Calculated properties

Compound, System, Method, Remark, Result
gaseous CrCp, name: (cyclopentadienyl)chromium, r2SCAN-D4//ωB97X-D3(BJ), -, vertical ionization energy 6.42 eV; adiabatic ionization energy 6.28 eV
aqueous [Cu(C3H6NO3)(H2O)4]⁺, "octahedral, doublet, ligand bound by 1 amine N and 1 carboxyl O, protonated at alcohol O; ligand, in any protonation state: L-serinate", B3LYP-D4/C-PCM with 12 explicit outer waters, -, mean bond length from Cu to the ligand's amine N 2.002 Å; mean bond length from Cu to the ligand's carboxyl O 2.009 Å; mean bond length from Cu to water 2.256 Å; number of hydrogen bonds donated to the outer waters 10; number of hydrogen bonds accepted from the outer waters 6
the gas-phase reaction SiI3OCH(CH2N(CH3)2)(CH3) → CH3N(CH3)CH2CHCH2 + SiI3OH, -, CCSD(T)//PBE0-D3(BJ), not checked against measurements, reaction enthalpy at 298 K 78.5 kJ/mol
fluorinated bixbyite In2O3(111) slab with 10.1 F atoms per nm² of surface, surface F atom (bonded to In; level with the surface's top heavy atom), r2SCAN ΔSCF on r2SCAN+rVV10 geometries, "its lab check passed, but had no case like this; one of several forms of this termination", "core-level F 1s binding energy (from the vacuum level, calibrated to one measured line) 688.70 eV"